First-principles data

According to r2SCAN, a Ti atom (bonded to 1 H at 1.97 Å and 5 N at 2.02 to 2.17 Å; bonded to the added H; 4.1 Å into the electrode from the electrode's other outer plane) at interstitial H (2.7 Å into the electrode from the electrode's outer plane) in a stack of TiN(001)/m-HfO2(010)/TiN(001) (+3.7 O/nm²) (remark: one small model of the interface) has a Bader charge of Ti (ground state) of 1.74 e.
At the HISS level, an O vacancy with 2 N in place of 2 O beside it near the interface of amorphous HfO2 on monolayer WS2 (depth in a-HfO2 = 1.1 Å, relative to interface 1) (remark: one site in one model; the defect moves or rebonds away from this site; a lower structure may be missing; involves a charge at which two N have bonded as N2 or its anion; not checked against measurements) shows a passivation reaction energy (negative if exothermic) exchanging atoms with N2 molecules and O2 molecules (Fermi level at mid-gap of monolayer WS2) of 7.70 eV.
According to r2SCAN+rVV10, the band of the antisymmetric deformation of CH3 bonded to Si (2 modes per cell) at the reacting site before the step Cl* + SiMe3* → SiMe3Cl (earlier: SiMe3Cl dissociates at its bond to Cl) on Mo(110) with no preadsorbed species (1.1 nm² per periodic cell) (remark: such values missed their lab check in r2SCAN+rVV10) has a harmonic wavenumber (intensity-weighted mean) of 1436 cm-1 and a harmonic wavenumber with D in place of H of 1038 cm-1.
At the r2SCAN+rVV10//rev-vdW-DF2 level, RuCl2(CO)3* + Al* → RuCl(CO)3* + AlCl* on the Al/Ru-terminated RuAl(110) surface (remark: the same calculation in rev-vdW-DF2 missed its lab check; the slab's lower magnetic state isn't used) shows an activation barrier from the separately adsorbed reactants of 0.59 eV.
At the r2SCAN+rVV10 level, the band of the antisymmetric La-O stretch of O bonded to Hf and three La (mixed with the Hf-O stretch of OH bonded to Hf and two La; skeletal bend at La bonded to eight O; one mode per cell) at the reacting site before the step O-HfCl3* + H2O → O-HfCl2(OH)* + HCl (earlier: HfCl4 binds at O-H and loses Cl as HCl) on hydroxylated hexagonal La2O3(0001), with 10.0 OH per nm² (1.2 nm² cell) (remark: one of several forms of this termination) shows a mean length of the stretching bonds of 2.490 Å, a Cartesian force constant between the bond's two atoms (along the bond) of 1.1 eV/Å² and a share of the named motion in the band of 27 %.
According to r2SCAN+rVV10, an adatom of Cl on free-standing monolayer WSe2 (2H) under 2% biaxial compression (remark: such values missed their lab check) has a transition level above valence band (+1/0) of -0.38 eV, a transition level below conduction band (+1/0) of 2.15 eV, a transition level relative to the vacuum level (+1/0) of -5.65 eV, a transition level above valence band (0/-1) of 0.56 eV, a transition level below conduction band (0/-1) of 1.21 eV and a transition level relative to the vacuum level (0/-1) of -4.71 eV.
According to harmonic transition-state theory on r2SCAN+rVV10//rev-vdW-DF2, the reaction AlCl3* → AlCl2* + Cl* on Al-terminated θ-CuAl2(001) precovered with 2.2 dmap per nm² (1.83 nm² cell, dmap: 1-dimethylamino-2-propoxide) (remark: the same calculation in rev-vdW-DF2 missed its lab check on clean surfaces' barriers; the layer rearranges into a higher form than its reference, and a lower one may exist; may be too fast, as any rise to the separated fragments isn't counted) has a log10 of the reaction probability per collision from the gas (300 °C, if the layer doesn't block it) of 0.0.
At the PBEsol at r2SCAN's lattice level, a pair made of interstitial F and P on the N site in GaN (charge -1, Cs symmetry, local vibrational mode: the highest of 9, mostly of atoms other than the defect's F) (remark: the structure may be metastable in r2SCAN) shows a harmonic wavenumber of 784 cm-1.
At the PBE0-D3(BJ)/SMD//B3LYP-D4 level, the hydrolysis of the Si-Si bond in Si(OH)3-Si(SiH3)3 (a cluster model of silicon) in aqueous solution (3 additional explicit water molecules, pure water, associative mechanism) (remark: this method missed its lab check; the change with temperature is unreliable) shows a log10 of the Eyring rate per bond in s⁻¹ (80 °C, in pure water) of 1.9 and a log10 of the Eyring rate per bond in s⁻¹ (160 °C, in pure water) of 2.4.
At the optB88-vdW//rev-vdW-DF2 level, HfH(cyclo[CCHCHCHCH])Cp(NH)Cl adsorbed on Hf/N-terminated HfN(100) (remark: the same calculation in rev-vdW-DF2 missed its lab check; some starts fell apart, so it may be short-lived) shows a formation energy (against Hf(s), CH4(g), HCl(g), NH3(g) and H2(g)) of 2.93 eV.
According to harmonic transition-state theory on rev-vdW-DF2, the reaction RhCp(CO)2* + O* → Rh(cyclo[CCHCHCHCH])(CO)2* + OH* on Rh(100) (remark: this method missed its lab check on barriers; an adsorbate's ring lies on the surface, and has nearly left its metal) has a log10 of the forward rate constant in s⁻¹ (200 °C, per site at unit coverages) of -0.2, a log10 of the forward rate constant in s⁻¹ (300 °C, per site at unit coverages) of 2.1, a log10 of the forward rate constant in s⁻¹ (400 °C, per site at unit coverages) of 3.7 and a log10 of the backward rate constant in s⁻¹ (300 °C, per site at unit coverages) of -3.2.
At the PBEsol on HSE06 geometries level, a pair made of Ti on the Hf site and Al on the Zr site in HfZrO4 [Pc, no. 7] (polar orthorhombic phase, Hf and Zr in alternate (001) planes, charge -2, spin 1/2, about C1 symmetry, nucleus: Al with 6 O at 1.91 to 2.12 Å, part of the defect, 4.11 Å from the atom with the most spin) (remark: the isotropic part lacks core polarization) shows an isotropic ²⁷Al hyperfine coupling a of 0.77 MHz and an axial ²⁷Al hyperfine coupling b (A∥ = a + 2b) of 0.26 MHz.
At the RPBE//rev-vdW-DF2 level, the reaction Ni(Me-amd)2(g) → Ni(s) + 2 CH3CHNCH3(g) + 2 HCN(g) + H2(g) (Me-amd: N,N'-dimethylacetamidinate) (remark: this method missed its lab check, putting depositions too far uphill) shows an electronic reaction energy of 1.92 eV, a reaction free energy with each gas at 1 bar (200 °C) of -1.40 eV, a reaction free energy with each gas at 1 bar (300 °C) of -2.00 eV and a reaction free energy with each gas at 1 bar (400 °C) of -2.59 eV.
At the LDA level, a parallel bilayer of CdBr2 midway between AbC AbC and AbC BcA stacking (stacking written from the bottom layer up, anion sites capitalized) (remark: not checked against measurements) shows an energy relative to AbC AbC stacking of 13.69 meV per unit cell and an interlayer spacing between the facing atomic planes of 3.161 Å.
According to r2SCAN+rVV10, an N atom (in C2H6N; bonded to 2 C, and to Hf of the surface; N-C 1.45 to 1.46 Å, N-surface Hf 2.14 Å) of the adsorbed product of the step Hf(NMe2)3* → Hf(NMe2)2* + NMe2* (earlier: Hf(NMe2)4 dissociates at its bond to NMe2) on clean m-HfO2(-111) (adsorbed at a surface density of 0.76 × 10¹⁴ per cm²) (remark: the product may have lower forms) has a height above the adsorbate-free surface's top heavy atom of 1.4 Å.
According to r2SCAN, a Zn atom (bonded to 5 O; to 4 O without the defect; 2.77 Å from the defect) at interstitial H (charge -1; as a hydroxyl; nearest metals Ga at 2.3 Å, Zn at 2.4 Å, In at 2.7 Å, Zn at 2.8 Å and In at 2.9 Å) in amorphous In-Ga-Zn-O (In:Ga:Zn = 5:1:3) (remark: not checked against measurements; a learned potential made the glass; it may ionize in a larger cell; metals trap two of the electrons, and in HSE06 such forms are almost never as stable as charge +1; includes a lasting rearrangement of the glass; without the cell's charged background, about 0.2 eV higher per unit of positive charge; with the core hole its sign may differ) has an initial-state Zn 1s binding-energy shift (relative to its element's mean in the defect-free film) of 0.15 eV and an initial-state Zn 1s binding-energy shift (relative to the same atom without the defect) of -0.18 eV.